KNaTeO3·3H2O [P31c], (10-10) face, outermost layer 2 O, subsurface H by DFT (r2SCAN) -> calculated surface bandgap Eg 4.43 eV
diopside (calcium magnesium metasilicate) [C2/c], (110) face, outermost layer O, subsurface Mg by DFT (r2SCAN) -> calculated surface bandgap Eg 5.15 eV
RuSbAs [Pmn21], (100) face, outermost layer a half layer of RuSbAs, subsurface RuSbAs by DFT (r2SCAN) -> calculated surface bandgap Eg 0.00 eV
Zn2MnPd2O8 [C2/m], (100) face, outermost layer Zn, subsurface 4 O by DFT (r2SCAN) -> calculated surface bandgap Eg 1.31 eV